Q: What does DFT-HSE06 give for the CsRbAuCl (11-20) surface (R3m, no. 160) (thickness t = 9.6 Å)?
A: The conduction band minimum below the vacuum level is 1.54 eV.

Task: estimate the HSEsol result for a two-dimensional structure of ZrPt2Se5Te (Cm, no. 8) (3 layers thick) (remark: doubtful).
Answer: conduction band minimum below the vacuum level 4.40 eV

Task: estimate the DFT (LDA) result for the SrTaF7 (010) surface (P21/m, no. 11) (thickness t = 7.2 Å).
Answer: conduction band minimum below the vacuum level 4.02 eV

Q: What does MS1 give for the ordered In0.2Ga0.2Al0.6As (010) surface (Cm, no. 8) (thickness t = 8.1 Å)?
A: The conduction band minimum below the vacuum level is 3.96 eV.

Task: estimate the DFT-PBEsol result for the CsYbI3 (001) surface (Pnma, no. 62) (thickness t = 4.2 Å).
Answer: conduction band minimum below the vacuum level 2.67 eV

Task: estimate the mBEEF result for the ordered Cs0.5Rb0.5CdP (11-20) surface (P-3m1, no. 164) (thickness t = 8.8 Å).
Answer: conduction band minimum below the vacuum level 2.27 eV

Task: estimate the DFT-r2SCAN result for a two-dimensional structure of HgPF6Br (remark: doubtful).
Answer: conduction band minimum below the vacuum level 7.28 eV

Q: What does TASK give for the TeSe (100) surface (P212121, no. 19) (thickness t = 9.5 Å)?
A: The conduction band minimum below the vacuum level is 4.32 eV.

Task: estimate the HISS result for the Tl2HfSe3 (010) surface (P21/m, no. 11) (thickness t = 5.9 Å).
Answer: conduction band minimum below the vacuum level 3.43 eV

Task: estimate the DFT-PBEsol result for a two-dimensional structure of W2SnS4Se2 (remark: doubtful).
Answer: conduction band minimum below the vacuum level 5.11 eV

Q: What does DFT-HSE06 give for a film, in (10-10) orientation, of Rb2AgRhCl6 (thickness ≈ 12 Å, indices referred to the ordered cell, Na substituted for the outermost Rb)?
A: The conduction band minimum below the vacuum level is 3.78 eV.

Task: estimate the DFT-r2SCAN result for the Ga5AlN3As3 (10-10) surface (P31m, no. 157) (thickness t = 5.3 Å).
Answer: conduction band minimum below the vacuum level 4.24 eV

Task: estimate the optB86b-vdW result for a two-dimensional structure of HfZrPtSe6 (Cm, no. 8) (2 layers thick).
Answer: conduction band minimum below the vacuum level 4.86 eV

Q: What does DFT-HSE06 give for the (001) surface of Ca3VN3 (Cmcm) (7.5 Å film)?
A: The conduction band minimum below the vacuum level is 2.60 eV.

Task: estimate the SCAN+rVV10 result for the ordered Ga0.4Al0.6P0.2As0.8 (11-20) surface (R3m, no. 160) (thickness t = 4.0 Å).
Answer: conduction band minimum below the vacuum level 3.68 eV

Q: What does DFT-PBEsol give for the ordered Mg0.25Zn0.75S0.75Se0.25 (11-20) surface (P3m1, no. 156) (thickness t = 5.8 Å)?
A: The conduction band minimum below the vacuum level is 3.42 eV.

Task: estimate the DFT-r2SCAN result for the SrMg2P2O8 (10-11) surface (P-3, no. 147) (thickness t = 7.8 Å).
Answer: conduction band minimum below the vacuum level 1.66 eV

Task: estimate the DFT-r2SCAN result for the Ba2ThCu2Se5 (010) surface (C2/m, no. 12) (thickness t = 6.3 Å).
Answer: conduction band minimum below the vacuum level 3.35 eV

Q: What does DFT-HSE06 give for the (010) facet of VMoO5 (vanadyl molybdate) (Cm, no. 8) (thickness t = 3.7 Å)?
A: The conduction band minimum below the vacuum level is 4.78 eV.

Task: estimate the DFT-r2SCAN result for a film, in (010) orientation, of ScBiS2 (approximately 7 Å in thickness, {11-20}-oriented in the parent hexagonal frame, lanthanum in place of the outermost scandium) (remark: doubtful: the cells may differ in a second way, such as a distortion that only some of them made, so their differences needn't come from the stated change).
Answer: conduction band minimum below the vacuum level 2.62 eV

Q: What does DFT-r2SCAN give for the Cs2PbF2Cl2 (100) surface (I4/mmm, no. 139) (thickness t = 7.3 Å)?
A: The conduction band minimum below the vacuum level is 1.31 eV.

Q: What does HLE17 give for the (11-20) surface of CsAcS2 (R-3m) (11.1 Å film)?
A: The conduction band minimum below the vacuum level is 1.84 eV.

Q: What does DFT-PBEsol give for the MgZn2N2 (10-11) surface (P-3m1, no. 164) (thickness t = 5.1 Å)?
A: The conduction band minimum below the vacuum level is 3.56 eV.

Q: What does DFT-PBEsol give for the LaAuS2 (001) surface (Pmma, no. 51) (thickness t = 17.3 Å)?
A: The conduction band minimum below the vacuum level is 4.06 eV.